Computed values

We ran MACE-MPA-0 (machine-learned potential) on Fe substituting for Mo (site 1 of 2) in Mo2SnS6 (P3m1) (1 in 8) (remark: doubtful: it includes the strain energy of another functional's geometry) and found that its substitution energy is 2.43 eV.
When a tetragonal Cu₃TiHf(100) slab (P4/nmm, no. 129) (t_film = 4.8 Å) is calculated with r2SCAN meta-GGA, the mean distance to the nearest neighbour is 2.571 Å, the distance between the film's outermost nuclei is 3.104 Å and the shortest distance between two atoms is 2.512 Å.